Compound; Functional; Remark; Molar reaction enthalpy ΔrH at T = 298 K [kJ mol⁻¹]
the gas-phase protolysis RhF6 + HCl → RhClF5 + HF; r2SCAN-D4//ωB97X-D3(BJ); the same calculation in ωB97M-V missed its lab check on transition metals' reaction enthalpies; -26.7